Calculated properties

* Ag2Au2AsF (Fdd2), (010) surface, 3.6 Å film: SevenNet-l3i5 (machine-learned potential) E_surf 0.43 J/m²
* 6R-TaS2 (R3m), Ti substituting for Ta (site 1 of 2), 1 in 8: DFT-LDA (remark: doubtful: the cells may differ in a second way, such as a distortion that only some of them made, so their differences needn't come from the stated change) density of states N(E) averaged over approximately EF ± 0.4 eV 0.496 states/eV per atom
* InPd₂RhSn₂Y₃ (Amm2), (110) slab, d_slab = 7.1 Å: r2SCAN meta-GGA WF 3.49 eV
* GaGeMn (P4/nmm), Fe on the Mn site (Fe_Mn), substitution level 1/8: DFT-LDA (remark: doubtful: it includes the strain energy of another functional's geometry) substitutional energy -0.16 eV
* InNi₃ (P6₃/mmc), Co on the Ni site (Co_Ni), substitution level 1/18: PBEsol+DMFT long-time d-shell moment in the paramagnet (maximum over sites) 1.221 μB, maximum instantaneous local moment of a d shell 1.689 μB
* Ca₂Cu₂Ga (Immm): r²SCAN+D3(BJ)-ATM formation energy per atom -0.30 eV per atom
* Mg₅PdZn₂ (Fmmm), neutral vacancy on the Mg sublattice (V_Mg) (6-fold site), simulation box of 32 atoms: r2SCAN meta-GGA mean outward NN displacement Δr around the defect -0.532 angstrom, maximum host-atom displacement 2.622 angstrom
* Mo₆Nb₂Ti (P1̄), (010) slab, d_slab = 13.3 Å: r²SCAN+SOC WF 4.49 eV
* Ta2Ru (I4/mmm), (001) surface, 9.7 Å film: PBEsol+DMFT long-time d-shell moment in the paramagnet (maximum over sites) 0.142 μB, maximum instantaneous local moment of a d shell 1.514 μB, mass enhancement factor 1.055
* WIrCo2 (Cmcm): DFT (PBEsol) polycrystalline longitudinal sound velocity 5.723 km s⁻¹, polycrystalline shear wave velocity 3.128 km s⁻¹, ΘD (elastic) 450.2 K
* B₄Co₃Fe (Cm): DFT (PBEsol) magnetization M 0.07 μB/atom
* Pt₉TiV₂ (P4/mmm), Ta on the vanadium site (Ta_V), substitution level 1/8: DFT (PBEsol) density of states N(E) averaged over approximately EF ± 0.4 eV 0.852 states/eV per atom, electron spin polarization in an energy window around EF 59.49 %, total magnetic moment per cell 10.5 μB, largest on-site spin moment 1.604 μB
* Cl₂IV (Cmcm): rVV10 formation energy per atom -1.24 eV per atom
* RuWO5 (Pmma), neutral O vacancy (next to 2 O, 1 Ru and 2 W), 28-atom cell: HSE06 hybrid DFT density of states N(E) averaged over approximately EF ± 0.4 eV 0.136 states/eV per atom
* AgAl₃CuSc (P6₃/mmc): PET-OMAD-S (machine-learned potential) (remark: doubtful: the cell and its end members may not have kept one structure) alloy formation enthalpy from the P6/mmm parent compounds ScCu₂Al₃ and ScAg₂Al₃ 19.91 meV/atom
* LiRhS₂ (P3̄m1): PBEsol+DMFT long-time d-shell moment in the paramagnet (maximum over sites) 0.000 μB, maximum instantaneous local moment of a d shell 1.160 μB
* PtS₆SnTi (R3), nanosheet, 3 layers thick: HSE06+D3 (remark: doubtful: the cells may differ in a second way, such as a distortion that only some of them made, so their differences needn't come from the stated change) ionization potential (IP) 7.01 eV
* VZnGa2 (I-4m2): DFT (PBEsol) elastic modulus C13 64.01 GPa, elastic modulus C33 225.0 GPa, elastic modulus C44 80.47 GPa, ν_VRH 0.243, polycrystalline longitudinal sound velocity 5.579 km s⁻¹, polycrystalline shear wave velocity 3.249 km s⁻¹
* Ga₂In₃Te₅ (I4/mmm), (110) slab, d_slab = 6.1 Å: r2SCAN meta-GGA average nearest-neighbor distance 2.931 angstrom, separation of the film's two opposite outermost atomic planes 3.472 angstrom, smallest interatomic separation 2.833 angstrom
* H₆Na₂Pd (Fm3̄m), (111) slab, d_slab = 12.5 Å: PET-OMat-S (machine-learned potential) E_surf 0.14 J/m²
* Hf₂S₄Se₂Zr, neutral vacancy on the Zr sublattice (V_Zr) in a sheet, simulation box of 36 atoms: DFT (PBEsol) (remark: doubtful: the moment doesn't fit the electron count, so bands are partly filled on this k-mesh) total magnetic moment per cell 0.930 μB, largest on-site spin moment 0.157 μB
* Al₂CoCu₂ (I4mm), (110) slab, d_slab = 4.2 Å: r2SCAN meta-GGA magnetization M 0.31 μB/atom
* CMgN₂ (I4̄2d), (110) slab, d_slab = 9.5 Å: vdW-DF2 (remark: doubtful: the cells may differ in a second way, such as a distortion that only some of them made, so their differences needn't come from the stated change) ionization potential (IP) 6.43 eV
* HgS₂Zn (Pmn2₁), (100) slab, d_slab = 9.8 Å: r2SCAN meta-GGA ionization potential (IP) 6.04 eV
* As₄Cd₂GeSn (I4̄2m), neutral vacancy on the Sn sublattice (V_Sn), pure-element reservoirs, 32-atom supercell: DFT (PBEsol) energy of formation 2.63 eV
* Zn2OSe (I-42d): sX-LDA calculated width of the largest electronic gap close to EF 1.645 eV, calculated electronic gap between occupied and empty levels 1.645 eV
* P₄TaTi₃ (C2): r2SCAN meta-GGA density of states N(E) averaged over approximately EF ± 0.4 eV 0.782 states/eV per atom, alloy formation enthalpy from the I41md parent compounds TiP and TaP 27.86 meV/atom
* MoNb₂S₅Se (Cm): HSE06+D3(BJ) volume 17.7 A^3/atom
* As₃Ga₃InP (Pmm2), neutral As antisite on the In site (As_In), pure-element reservoirs, 32-atom supercell: r2SCAN meta-GGA energy of formation 2.24 eV
* Cd₂MgS₄Zn (P4̄2m): HSE06 hybrid DFT formation energy per atom -0.98 eV per atom
* Fe₂GaNi (I4/mmm): DFT (PBEsol) lattice parameter a 3.472 angstrom, cell length c 7.519 angstrom
* Ca4As2ClI (C2/m): PET-OMat-S (machine-learned potential) volume 29.3 A^3/atom